Compound	Space group	Functional	Remark	Formation energy per atom [eV/atom]
AuS	P2$_1$/c	DFT-LDA	doubtful: it relaxed to a cell whose proportions differ from the given one's by over 8%	-0.06
BiVSe$_4$	C2/m	r²SCAN+D3(BJ)	-	-0.46
Li$_2$PtF$_6$	Fm-3m	HSE	-	-1.95
MgSnZn$_2$O$_4$	Imm2	mBEEF	doubtful: it includes the strain energy of another functional's geometry	-1.57